At the B2GP-PLYP-D3(BJ)//ωB97X-D3(BJ) level, the gas-phase dissociative electron attachment e⁻ + nBuSH → nPr⁻ + CH2SH (parent molecule: 1-butanethiol) (remark: not checked against measurements) shows a 0 K thermochemical threshold energy of 3.54 eV.

According to ωB97M-V//ωB97X-D3(BJ), the gas-phase dissociative electron attachment e⁻ + HfCpCl → HfCl⁻ + Cp (remark: not checked against measurements; a ground state's spin is unsure; spin-contaminated) has a 0 K thermochemical threshold energy of 4.30 eV.

According to r²SCAN-D4//ωB97X-D3(BJ), the gas-phase dissociative ionization e⁻ + SiH2(NCMe) → SiH(NCMe) + H⁺ + 2 e⁻ (NCMe: acetonitrile) (remark: not checked against measurements) has a 0 K thermochemical threshold energy of 16.52 eV.

According to PBE0-D3(BJ)//ωB97X-D3(BJ), the CO + F⁺ + 2e⁻ channel in the electron ionization of gas-phase FCO (remark: not checked against measurements) has a 0 K thermochemical threshold energy of 19.23 eV.